cubic BaPdGe (P2$_1$3), (111) surface
functional: PET-MAD, on structures that it relaxed and DFT didn't
remark: on the first side of (111)
H$_2$ dissociation barrier starting from the gas-phase molecule, with energies and relaxed structures from a machine-learned interatomic potential: 0.00 eV